First-principles data

gallium zinc oxide (amorphous, 1 Ga per 1 Zn), O atom (bonded to 1 Ga and 3 Zn at 1.94 to 2.05 Å), quenched sample no. 1, free of defects | HSE06 on r2SCAN geometries (remark: such values missed their lab check; a learned potential made the glass; the sign means little, as η is near 1) | ¹⁷O C_Q: -1.95 MHz